{"compound": "orthorhombic VCu₂Zn", "space_group": "Pmmm", "method": "DFT-r2SCAN", "remark": "the magnetic order is undecided", "maximum local magnetic moment [Bohr magnetons]": 0.71, "magnetic polarization J [T]": 0.00, "magnitude of the spin polarization at the Fermi level [%]": 1, "energy of the lowest non-ferromagnetic order relative to the ferromagnetic state [meV per magnetic atom]": -4}
{"compound": "NaCaHf2Ta4O12", "space_group": "Pmmm", "method": "r2SCANh", "ΔH_f [eV per atom]": -3.13}
{"compound": "trigonal MnAuNbS₄", "space_group": "P3̄m1", "method": "r2SCAN+rVV10", "average volume per atom [Å³ per atom]": 18.6}
{"compound": "orthorhombic InTiF₄", "space_group": "Pnma", "method": "r2SCAN+U", "density [g/cm^3]": 4.18, "energy relative to competing phases [meV/atom]": 11}
{"compound": "hexagonal Al₂Te₂S", "space_group": "P6₁", "method": "r2SCAN+rVV10", "calculated direct band gap [eV]": 1.77}
{"compound": "Sc6Ru8Ir8Si7", "space_group": "Fm-3m", "method": "DFT-r2SCAN", "shear modulus of elasticity [GPa]": 95, "modulus of elasticity in tension [GPa]": 246}
{"compound": "trigonal Ac₂Ni₂HfSb₂F₄", "space_group": "P3̄m1", "method": "DFT-HSE06", "magnetic moment [μB per atom]": 0.00}
{"compound": "Pt2CoGa", "space_group": "I4/mmm", "method": "DFT-r2SCAN", "magnetic moment [μB per atom]": 0.55}